Calculated properties

Nb4Co3Ir (space group Pm) was studied in MACE-MPA-0 (machine-learned potential) (remark: doubtful: the cell and its end members may not have kept one structure), where its excess enthalpy over a mechanical mixture of Pnma NbCo and Pnma NbIr equals 6.576 meV/atom.